Calculated properties

Formula	System	Method	Remark	Transition level above valence band (+2/+1) [eV]
wurtzite beryllia	defect pair of a Be vacancy and Li incorporated on the Be sublattice	PBE0	Li_Be–v_Be(+2) can rearrange into a lower defect; the host may rearrange around Li_Be–v_Be(+2); Li_Be–v_Be(+1) can rearrange into a lower defect; Li_Be–v_Be can rearrange into a lower defect	0.47